Calculated properties

compound  system  functional  remark  result
amorphous Si3N4, surface groups: 4.3 NH2/nm² + 4.3 NH/nm²  reaction N-H* + Hf(NMe2)4 → N-Hf(NMe2)3* + HNMe2 (Hf(NMe2)4 = tetrakis(dimethylamido)hafnium) at a full inhibitor layer of HCOOH (bound by HCOOH + NH2* → CHO2* + NH3; 4.3 per nm²), surface cell area 1.16 nm²  rev-vdW-DF2//r2SCAN+rVV10  not checked against measurements; its edge-sharing tetrahedra may be unusually reactive; one patch of a glass that a learned potential made; the separated products may be too high; the slab has a lower form  ΔE, separated reactants → separated products -0.76 eV
free-standing GeO2(101) thin film (rutile, P42/mnm, 6 cation layers)  -2% in-plane biaxial strain, unpassivated  r2SCAN+rVV10  not checked against measurements  average bond length in cation layer 1 from the surface (averaged over both surfaces) 1.850 Å; average bond length in cation layer 2 from the surface (averaged over both surfaces) 1.873 Å; average bond length in cation layer 3 from the surface (averaged over both surfaces) 1.874 Å